formula; case; functional; remark; result
Si(100)-(2×1) with one Si–OH and one Si–H on every dimer (same-side OH ordering along the row); reaction O-H* + BCl3 → O-BCl2* + HCl (first ligand exchange), 1.18 nm² cell; HSE06-D3(BJ)//r2SCAN+rVV10 with a ωB97M-V cluster correction; not checked against measurements; "adsorption energy before reaction (negative if bound) -1.15 eV; reaction energy (from the separated reactants to the separated products) -0.78 eV; reaction energy (from the separated reactants to the adsorbed products, before desorption) -1.01 eV; desorption energy of the gaseous product 0.24 eV"
F/α-cristobalite SiO2(101) at a coverage of 4.9 nm⁻²; etch step (*O)3SiF + HCl(g) → (*O)2SiClF + *OH (HCl breaking the Si-O back bond), 1.63 nm² cell; HSE06-D3(BJ)//r2SCAN+rVV10 with a CCSD(T) cluster correction; not checked against measurements; "adsorption energy before reaction (negative if bound) -0.18 eV; reaction energy (from the separated reactants to the product) 0.91 eV"
Si(001)-(2×1):H surface, apart from the reacting sites; reaction SiH2Cl2(g) → SiH2Cl* + Cl* (dissociative adsorption) at neighbouring atoms of two dimers in one row (bare Ge and bare Ge), 2.36 nm² cell; rev-vdW-DF2//r2SCAN+rVV10; not checked against measurements; "adsorption energy before reaction (negative if bound) -0.59 eV; reaction energy (from the separated reactants to the product) -1.71 eV"